compound  symmetry  case  functional  remark  result
Mo3Rh  Pm-3n  at the lattice parameters of Nb3Rh  WC  -  computed band-gap energy 0.00 eV
Ir3Al5  P2/m  at the lattice parameters of Ag3Al5  r2SCAN  -  DOS near E_F (about ±0.2 eV) 0.411 states/eV per atom
Sr2AuCu  R3m  -  PBEsol  without LO-TO splitting  highest-frequency Γ mode without LO–TO splitting 173 cm^-1
InGa3AlSb5  R3m  -1% biaxial strain in the (0001) plane  PBEsol  without LO-TO splitting  highest-frequency Γ mode without LO–TO splitting 319 cm^-1
Co2Al2Si  P-3m1  uniaxially strained by -1% along [0001]  PBEsol  without LO-TO splitting  highest-frequency Γ mode without LO–TO splitting 406 cm^-1
Na2BiInTe4  P2/m  -  r2SCAN  without LO-TO splitting  highest-frequency Γ mode without LO–TO splitting 156 cm^-1
NbRh2Hg  I4/mmm  +2% biaxial strain in the (001) plane  HSE12  -  atomic volume 15.9 Å^3/atom
ordered SrZr0.5Ti0.5O3  C2/m  -  r2SCAN  -  formation energy -3.51 eV atom⁻¹
ScInS2  R-3m  -  PET-MAD-S 1.6+D3(BJ) (machine-learned potential)  without LO-TO splitting  highest-frequency Γ mode without LO–TO splitting 312 cm^-1
AlGaNP  P1  -  HSE06+D3(BJ)  -  formation energy -0.53 eV atom⁻¹
SrMg2Ag3  P6/mmm  -  r2SCAN  -  cell length a 5.965 Å; lattice parameter c 4.436 Å; theoretical density 5.585 g/cm³; average nearest-neighbour interatomic distance 2.914 Å; mean separation ⟨d⟩ between strontium and its 18 closest neighbors 3.626 Å
RuPtAgAl3  Amm2  -  BEEF-vdW  -  formation energy -0.42 eV atom⁻¹
BaAlGaPo4  I222  -  HISS  -  lowest optical phonon frequency at Γ (imaginary shown as negative) 22.56 cm^-1
Ag3SO4F  P-43m  uniaxially strained by -1% along [110]  PBEsol  without LO-TO splitting  highest-frequency Γ mode without LO–TO splitting 1026 cm^-1
Sc2InAl2GaN6  Pm  -  PBEsol  -  atomic volume 10.2 Å^3/atom
V5Cu  Cmmm  -  PBEsol  -  bulk elastic modulus 193 GPa